DFT results

G-phase Mg6Ni16Ge7 | r2SCAN meta-GGA | electronic DOS at the Fermi energy 0.65 per eV per atom
NbSi [No. 62] | r2SCAN meta-GGA | electronic DOS at the Fermi energy 0.54 per eV per atom
Ti2Pd9Bi [P4/mmm] | r2SCAN meta-GGA | electronic DOS at the Fermi energy 0.42 per eV per atom
VNi4Ga3 [No. 123] | r2SCAN meta-GGA | electronic DOS at the Fermi energy 0.53 per eV per atom
NbVAl2 [No. 123] | r2SCAN meta-GGA | electronic DOS at the Fermi energy 0.35 per eV per atom
CeNiC2 [No. 38] | r2SCAN meta-GGA | electronic DOS at the Fermi energy 0.45 per eV per atom
dititanium trisulfide [No. 12] | r2SCAN meta-GGA | electronic DOS at the Fermi energy 0.51 per eV per atom
Na3PaHf2Te6 [No. 2] | r2SCAN+rVV10 | electronic DOS at the Fermi energy 0.24 per eV per atom
La4RuAu3 [No. 6] | r2SCAN meta-GGA | electronic DOS at the Fermi energy 0.76 per eV per atom
Mg16MnAl12 [Cm] | r2SCAN meta-GGA | electronic DOS at the Fermi energy 0.32 per eV per atom
Cs3Ag2YF9 [No. 164] | r2SCAN meta-GGA | electronic DOS at the Fermi energy 0.21 per eV per atom
CaSc4Rh5 [No. 123] | r2SCAN meta-GGA | electronic DOS at the Fermi energy 0.28 per eV per atom
BaAgAu4Sn2 [No. 166] | r2SCAN meta-GGA | electronic DOS at the Fermi energy 0.24 per eV per atom
Pt3Sb [No. 139] | r2SCAN meta-GGA | electronic DOS at the Fermi energy 0.13 per eV per atom
Ge3SbSe6 [No. 11] | r2SCAN+rVV10 | electronic DOS at the Fermi energy 0.18 per eV per atom
NiZr2Te4 [No. 8] | r2SCAN+rVV10 | electronic DOS at the Fermi energy 0.14 per eV per atom
CaNiAg [No. 74] | r2SCAN meta-GGA | electronic DOS at the Fermi energy 0.43 per eV per atom
SrAg8Zn4 [No. 139] | r2SCAN meta-GGA | electronic DOS at the Fermi energy 0.34 per eV per atom
AgCoSe2 [No. 11] | r2SCAN meta-GGA | electronic DOS at the Fermi energy 0.037 per eV per atom
Ta2NiIr [No. 139] | r2SCAN meta-GGA | electronic DOS at the Fermi energy 0.63 per eV per atom
Mg3HfFe8 [No. 160] | r2SCAN meta-GGA | electronic DOS at the Fermi energy 0.75 per eV per atom
Zr6Cu5Zn [No. 71] | r2SCAN meta-GGA | electronic DOS at the Fermi energy 0.53 per eV per atom
Ca2LaAu2 [No. 59] | r2SCAN meta-GGA | electronic DOS at the Fermi energy 0.77 per eV per atom
Pt3Bi2 [Ibam] | r2SCAN meta-GGA | electronic DOS at the Fermi energy 0.33 per eV per atom
La4S7 [No. 121] | r2SCAN meta-GGA | electronic DOS at the Fermi energy 0.091 per eV per atom
BaNiSb [No. 198] | r2SCAN+rVV10 | electronic DOS at the Fermi energy 0.47 per eV per atom
TmHg [Pm-3m] | r2SCAN meta-GGA | electronic DOS at the Fermi energy 0.57 per eV per atom
CeFe2Si2 [No. 139] | r2SCAN meta-GGA | electronic DOS at the Fermi energy 0.53 per eV per atom
La2AgTe4 [No. 11] | r2SCAN+rVV10 | electronic DOS at the Fermi energy 0.11 per eV per atom
Y3RhPt2AlSn2 [No. 38] | r2SCAN meta-GGA | electronic DOS at the Fermi energy 0.47 per eV per atom
W4B3 [No. 12] | r2SCAN meta-GGA | electronic DOS at the Fermi energy 0.45 per eV per atom
V2NiPt6 [No. 69] | r2SCAN meta-GGA | electronic DOS at the Fermi energy 0.67 per eV per atom